Formula; Symmetry; System; Method; Remark; Result
TiV3O8; Cm; neutral Ti-on-V antisite (6-fold site), 36-atom cell; PBE; -; "mean radial shift ⟨Δr⟩ of the defect's first neighbours (negative if inward) 0.016 Å; maximum displacement of a host atom from its unrelaxed position 0.077 Å"
CoNiGeSi; Pmn21; (010) surface, 5.3 Å film; optB86b-vdW; doubtful: it includes the strain energy of another functional's geometry; surface energy 2.27 J m-2
Ga2 S1 Se1; No. 186; 2D sheet, 2L; PBE; -; calculated smallest valence-to-conduction band gap at the same k-point 1.732 eV
2H-WSSe; P63mc; -; r2SCAN+D3(BJ); -; average volume per atom 19.2 Å³ per atom